First-principles data

DD-PBE0 on HSE06 geometries run on AlN, Ni-for-Al substitution (Ni_Al), charge -1, spin 1, about Cs symmetry, nucleus: Al with 4 N at 1.89 to 1.90 Å, 4.95 Å from the atom with the most spin (remark: the isotropic part lacks core polarization) finished: isotropic hyperfine parameter a for ²⁷Al = 1.53 MHz, axial part b of the aluminum-27 hyperfine interaction (A∥ = A_iso + 2b) = 0.33 MHz
hybrid DFT (HSE06) run on alpha-Al2O3, F–Ca defect pair (F_O–Ca_Al), charge +1, spin 1/2, about C1 symmetry, nucleus: Al with 6 O at 1.83 to 1.98 Å, 3.28 Å from the atom with the most spin (remark: the isotropic part lacks core polarization) finished: isotropic hyperfine parameter a for ²⁷Al = -10.7 MHz, axial part b of the aluminum-27 hyperfine interaction (A∥ = A_iso + 2b) = 0.92 MHz